{"compound": "monoclinic hafnium oxide", "system": "Nb_{Hf}-Al_{Hf} complex, charge +1, spin 1/2, about C1 symmetry, nucleus: O with 1 Al at 2.07 Å and 2 Hf at 2.28 to 2.32 Å, with the most spin", "method": "HSE06", "remark": "a lower, rearranged state exists", "a_iso(¹⁷O) [MHz]": -50.9, "¹⁷O dipolar hyperfine coupling T (A∥ = a_iso + 2T) [MHz]": -128, "e²qQ/h for ¹⁷O [MHz]": -14.3, "EFG asymmetry (Vxx − Vyy)/Vzz": 0.24, "Voronoi spin population of the atom [electrons]": 0.874, "s-orbital spin population in the atom's PAW sphere [electrons]": 0.013}
{"compound": "θ-Al2O3", "space_group": "C2/m", "system": "Ga on Al's site next to Si on Al's site, charge 0, spin 1/2, on the Al site with 4 O at a mean 1.77 Å and the Al site with 4 O at a mean 1.77 Å, about C1 symmetry, nucleus: O with 1 Si at 1.66 Å, 1 Al at 1.80 Å and 1 Ga at 1.95 Å, 1.66 Å from the atom with the most spin", "method": "r2SCAN on HSE06 geometries", "remark": "this charge is never the stable one; in a test radical the isotropic part was over 25% off the all-electron value", "a_iso(¹⁷O) [MHz]": -211, "¹⁷O dipolar hyperfine coupling T (A∥ = a_iso + 2T) [MHz]": -20.8}
{"compound": "beta-Ga2O3", "space_group": "C2/m", "system": "N on O's site next to Zn on Ga's site, charge +3, spin 1/2, on the Ga site with 4 O at a mean 1.84 Å and the O site with 3 Ga at a mean 1.91 Å, about Cs symmetry, nucleus: O with 3 Ga at 1.81 to 1.95 Å, 3.04 Å from the atom with the most spin", "method": "PBEsol on HSE06 geometries", "a_iso(¹⁷O) [MHz]": -5.84, "¹⁷O dipolar hyperfine coupling T (A∥ = a_iso + 2T) [MHz]": -2.75, "e²qQ/h for ¹⁷O [MHz]": 6.50, "Voronoi spin population of the atom [electrons]": 0.014}
{"compound": "bixbyite indium oxide", "system": "Ag_{In} center, charge +1, spin 1/2, on the In site with 6 O at a mean 2.18 Å, about Ci symmetry, nucleus: O with 1 Ag at 2.04 Å and 3 In at 2.21 to 2.26 Å, 2.04 Å from the atom with the most spin, mean of 4 alike", "method": "PBEsol on HSE06 geometries", "a_iso(¹⁷O) [MHz]": -7.74, "¹⁷O dipolar hyperfine coupling T (A∥ = a_iso + 2T) [MHz]": -5.97, "e²qQ/h for ¹⁷O [MHz]": -6.69, "Voronoi spin population of the atom [electrons]": 0.034}
{"compound": "low quartz (silica)", "system": "S_{O}-B_{Si} complex, charge 0, spin 1/2, about C1 symmetry, nucleus: O with 2 Si at 1.61 to 1.62 Å, 2.96 Å from the atom with the most spin", "method": "PBEsol on HSE06 geometries", "a_iso(¹⁷O) [MHz]": -0.59, "¹⁷O dipolar hyperfine coupling T (A∥ = a_iso + 2T) [MHz]": -4.45, "e²qQ/h for ¹⁷O [MHz]": -4.85, "Voronoi spin population of the atom [electrons]": 0.026}
{"compound": "rutile germanium dioxide", "system": "V_{O}-Al_{Ge} complex, charge 0, spin 1/2, about C2v symmetry, nucleus: O with 3 Ge at 1.88 to 1.91 Å, 3.28 Å from the atom with the most spin, mean of 4 alike", "method": "DD-PBE0 on HSE06 geometries", "remark": "this charge is never the stable one", "a_iso(¹⁷O) [MHz]": -5.99, "¹⁷O dipolar hyperfine coupling T (A∥ = a_iso + 2T) [MHz]": -1.23, "e²qQ/h for ¹⁷O [MHz]": 7.91, "Voronoi spin population of the atom [electrons]": 0.007}
{"compound": "hexagonal lanthanum oxide", "system": "V_{O}-Si_{La} complex, charge 0, spin 1/2, on the O site with 4 La at a mean 2.39 Å, about Cs symmetry, nucleus: O with 4 La at 2.33 to 2.43 Å, 2.43 Å from the atom with the most spin, mean of 2 alike", "method": "DD-PBE0 on HSE06 geometries", "remark": "this charge is never the stable one", "a_iso(¹⁷O) [MHz]": -2.46, "¹⁷O dipolar hyperfine coupling T (A∥ = a_iso + 2T) [MHz]": -3.66, "e²qQ/h for ¹⁷O [MHz]": 0.95, "Voronoi spin population of the atom [electrons]": 0.077}
{"compound": "m-zirconia", "system": "Fᵢ-N_{O} complex, charge -1, spin 1/2, on the O site with 3 Zr at a mean 2.09 Å, about C1 symmetry, nucleus: O with 3 Zr at 2.05 to 2.11 Å, 2.45 Å from the atom with the most spin", "method": "PBEsol on HSE06 geometries", "remark": "this charge is never the stable one", "a_iso(¹⁷O) [MHz]": -26.3, "¹⁷O dipolar hyperfine coupling T (A∥ = a_iso + 2T) [MHz]": -14.4, "Voronoi spin population of the atom [electrons]": 0.090}
{"compound": "C-type yttrium oxide", "system": "Ge_{Y}-Al_{Y} complex, charge 0, spin 1/2, on the Y site with 6 O at a mean 2.28 Å and the Y site with 6 O at a mean 2.28 Å, about C1 symmetry, nucleus: O with 3 Y at 2.17 to 2.25 Å, 2.58 Å from the atom with the most spin", "method": "HSE06", "remark": "this charge is never the stable one", "a_iso(¹⁷O) [MHz]": -41.4, "¹⁷O dipolar hyperfine coupling T (A∥ = a_iso + 2T) [MHz]": -9.88, "e²qQ/h for ¹⁷O [MHz]": -1.84, "EFG asymmetry (Vxx − Vyy)/Vzz": 0.11, "Voronoi spin population of the atom [electrons]": 0.074, "s-orbital spin population in the atom's PAW sphere [electrons]": 0.005}
{"compound": "magnesium oxide", "space_group": "Fm3̄m", "system": "Na_{Mg} center, charge 0, spin 1/2, about Cs symmetry, nucleus: O with 6 Mg at 2.09 to 2.13 Å, 2.9 Å from the atom with the most spin, mean of 2 alike", "method": "PBEsol on HSE06 geometries", "remark": "HSE06, which gave the structure, may spread the hole too far; its structure isn't quite that of the measured centre", "a_iso(¹⁷O) [MHz]": -0.88, "¹⁷O dipolar hyperfine coupling T (A∥ = a_iso + 2T) [MHz]": -5.50, "e²qQ/h for ¹⁷O [MHz]": -0.59, "Voronoi spin population of the atom [electrons]": 0.035}
{"compound": "HZO", "space_group": "Pc", "system": "Co_{Hf} center, polar orthorhombic phase, Hf and Zr in alternate (001) planes, charge -2, spin 3/2, about C1 symmetry, nucleus: O with 2 Zr at 1.98 to 2.08 Å and 1 Co at 2.13 Å, 2.13 Å from the atom with the most spin, mean of 2 alike", "method": "PBEsol on HSE06 geometries", "a_iso(¹⁷O) [MHz]": -11.9, "¹⁷O dipolar hyperfine coupling T (A∥ = a_iso + 2T) [MHz]": -2.98, "e²qQ/h for ¹⁷O [MHz]": 1.32, "Voronoi spin population of the atom [electrons]": 0.053}
{"compound": "anatase titanium dioxide", "system": "Co_{Ti} center, charge +2, spin 3/2, about C1 symmetry, nucleus: O with 1 Co at 1.85 Å and 2 Ti at 1.97 Å, 1.85 Å from the atom with the most spin", "method": "DD-PBE0 on HSE06 geometries", "remark": "a lower, rearranged state exists", "a_iso(¹⁷O) [MHz]": -2.28, "¹⁷O dipolar hyperfine coupling T (A∥ = a_iso + 2T) [MHz]": 2.56, "e²qQ/h for ¹⁷O [MHz]": -6.29, "Voronoi spin population of the atom [electrons]": 0.038}
{"compound": "ZrSiO4", "space_group": "I41/amd", "system": "Y on Zr's site, charge 0, spin 1/2, about C1 symmetry, nucleus: O with 1 Si at 1.64 Å and 2 Zr at 2.16 to 2.28 Å, 2.69 Å from the atom with the most spin", "method": "DD-PBE0 on HSE06 geometries", "remark": "the defect's images may have set the spin's place", "a_iso(¹⁷O) [MHz]": -4.93, "¹⁷O dipolar hyperfine coupling T (A∥ = a_iso + 2T) [MHz]": -2.53, "e²qQ/h for ¹⁷O [MHz]": 3.26, "Voronoi spin population of the atom [electrons]": 0.013}